| compound | functional | remark | standard deviation over sites of the Fermi level, counted upwards from the conduction band minimum, at which the ion takes two electrons and parts into a neutral O vacancy and a distant ion (charge +1) [eV] |
|---|---|---|---|
| F on O's site in amorphous InGaZnO4 (cooled at 3 K/ps) | HSE | a learned potential made the glass; not checked against measurements; some of the neutral vacancies are shallow in r2SCAN, and may ionise in a larger cell | 0.21 |